Simulation summary

crystal, case, functional, average hafnium bond length within a domain [Å], average length of the bonds formed by Hf at the domain boundary [Å], mean Hf bond length at the transition state for domain-wall motion [Å]
180-degree domain wall lying in (100) in ferroelectric Pca21 HfO2, "with the tetragonal pattern reversed and the polar layers in register, strained across the polar axis by +1.5% along a and 0% along b", r²SCAN+rVV10, 2.151, 2.161, 2.152